Computed values

| crystal | space group | system | method | mean density of states in a window of roughly ±0.2 eV centred on E<sub>F</sub> [states/eV per atom] | E(ε) − E(0) [meV/atom] | direction-averaged in-plane stress σ<sub>ip</sub> (positive for tension) [GPa] |
|---|---|---|---|---|---|---|
| V<sub>3</sub>CP | Cmcm, #63 | biaxially strained by -1% in the (001) plane | r2SCAN | 0.686 | 2.606 | -3.848 |